When V_B–O_N in hexagonal BN (charge state -2, C2 symmetry, experimental lattice parameters) is calculated with HSE06, the mean O–B distance (defect O to 2 B neighbours) is 1.373 Å.